| compound | space group | system | functional | λ |
|---|---|---|---|---|
| ScTiN2 | R-3m, No. 166 | spin-orbit: if heavy | linear response in r²SCAN | 0.45 |